First-principles data

## PtCu5 [Cmmm], neutral Pt vacancy, 36-atom cell
PBEsol results
electronic density of states near the Fermi level (within about 0.4 eV): 0.340 states/eV per atom

## BN [F-43m], (110) surface plane, 9.0 Å film
PBEsol results
ionization energy: 6.70 eV

## ZrHf2S3Se3, Zr_Hf^{0} defect (next to 5 S and 1 Se) in a sheet, 27-atom cell, from the pure elements
PBE results
remark: doubtful: it includes the strain energy of another functional's geometry
E_form: 0.18 eV

## Sb2S3 [Pnma], 2D sheet, 1 layer
LDA results
ionization energy: 5.59 eV

## NiLa2S4 [I4/mmm], (100) surface plane, 4.7 Å film
PBE results
net magnetization: 0.07 μ_B/atom

## SnCdPSb [R3m], Se_P defect, 1 in 7
PBE results
length of lattice vector a: 4.458 angstrom
lattice constant c: 21.98 angstrom
mean dopant–neighbour distance over the 4 closest atoms: 2.782 angstrom
relative change in mean atomic volume: 1.374 %

## MoW3Si8 [C2/m], V_W^{0} defect (site 1 of 2), 36-atom cell, from the pure elements
r2SCAN+SOC results
remark: doubtful: it includes the strain energy of another functional's geometry
E_form: 3.20 eV

## CuPt-ordered Ga2PAs [R3m], (11-20) surface plane, 5.9 Å film
PW91 results
theoretical bandgap energy: 0.31 eV
experimental value: bulk GaP0.5As0.5 (alloy, F-43m): band gap = 2.05 eV

## WMoO4 [P-6m2], neutral F interstitial, 24-atom cell, from the pure elements
rev-vdW-DF2 results
remark: doubtful: it includes the strain energy of another functional's geometry
E_form: 1.30 eV

## zinc-blende AlP [F-43m], (110) surface, 3.9 Å film
PBEsol results
mean nearest-neighbour (NN) spacing: 2.295 angstrom
film thickness measured between the outermost atomic centers: 2.309 angstrom
minimum interatomic distance: 2.295 angstrom

## PbZnSc2 [P4/mmm]
PET-OMAD-S (machine-learned potential) results
atomic volume: 20.7 Å³ per atom

## InSc5N6 [P2/m]
HSE06 results
theoretical largest Eg near the Fermi energy: 1.583 eV
theoretical energy separation between the highest filled and lowest empty states: 1.583 eV

## SnTiHf2Y4O14 [C2/m]
r2SCAN results
mh* (harmonic average over directions): 1.109 m_0
mixing enthalpy with respect to R-3m Y4Ti3SnO14 and R-3m Y4Hf3SnO14: 1.359 meV per atom

## MnSbS2Br [C2/m], (010) surface, 7.6 Å film
PBE results
ionization energy: 5.15 eV

## In2BAs3 [P3m1], (11-20) surface, 8.0 Å film
PBEsol+D3 results
remark: doubtful: it includes the strain energy of another functional's geometry
E_surf: 0.42 J/m²

## SnZnO3 [C2/m], (100) surface plane, 19.0 Å film
HSE06@PBE results
electron affinity (EA): 5.36 eV

## PbO [Pmn21], 2D sheet, 1 layer
PBE results
remark: doubtful: it includes the strain energy of another functional's geometry
formation energy per atom: -1.06 eV/atom

## rhombohedral BiI3, 2D sheet, 1 layer
HSE06@PBE results
electron affinity (EA): 3.67 eV

## AuCu3-type Sn3Y
PW91 results
Fermi velocity averaged over the Fermi surface: 7.253 10⁵ m/s

## MoWSe4 [P-6m2], Se_i^{0} defect, 24-atom cell, from the pure elements
r2SCAN results
remark: doubtful: it includes the strain energy of another functional's geometry
E_form: 3.84 eV

## ZrS2 [P63mc], 2D sheet, 1 layer
PBE+D3(BJ) results
cleavage energy: 0.38 J/m²

## Cd3ZnTe2Se2 [Fmm2]
r2SCAN results
formation energy per atom: -0.65 eV/atom

## Sn2Si3C2Ge3 [P1], N_C defect (next to 1 Si), 1 in 6
PBE results
length of lattice vector a: 3.805 angstrom
cell length b: 5.356 angstrom
lattice constant c: 9.987 angstrom
average nearest-neighbor distance at the doped site: 1.817 angstrom
relative change in mean atomic volume: 0.286 %

## Al2YInN4 [P-42m], C_N defect, 25% C
PBEsol results
length of lattice vector a: 4.727 angstrom
lattice constant c: 4.902 angstrom
mean dopant–neighbour distance over the 4 closest atoms: 2.127 angstrom
relative change in mean atomic volume: 2.889 %

## Ti2SiTe6 [C2/m], (010) surface, 7.3 Å film
PBE results
mean nearest-neighbour (NN) spacing: 2.582 angstrom
film thickness measured between the outermost atomic centers: 6.953 angstrom
minimum interatomic distance: 2.536 angstrom

## Al2GaN3 [Cmc21]
PBEsol results
length of lattice vector a: 3.135 angstrom
cell length b: 16.29 angstrom
lattice constant c: 5.058 angstrom

## AlBAs2 [C2/m]
PBE results
formation energy per atom: 0.01 eV/atom

## InAl2SbAs2 [Imm2], (100) surface, 4.2 Å film
HSE06 results
theoretical bandgap energy: 2.21 eV

## matlockite-type BaFI [P4/nmm], (100) surface, 11.5 Å film
PBEsol results
mean nearest-neighbour (NN) spacing: 2.883 angstrom
film thickness measured between the outermost atomic centers: 9.635 angstrom
minimum interatomic distance: 2.529 angstrom

## SnHfSe2Te2 [P2/m], 2D sheet, 1 layer
r2SCAN results
remark: doubtful: the k-mesh, or the interpolation on it, may be too coarse
electronic density of states near the Fermi level (within about 0.2 eV): 0.253 states/eV per atom

## delta′-NbN [P63/mmc], (10-10) surface plane, 5.1 Å film
PBEsol results
E_surf: 2.49 J/m²

## In2S3 [R-3c]
RPBE results
remark: doubtful: it includes the strain energy of another functional's geometry
formation energy per atom: -0.41 eV/atom
experimental value: In2S3 (I41/amd): formation enthalpy = -355.8 kJ/mol, or -0.7375 eV/atom (298 K)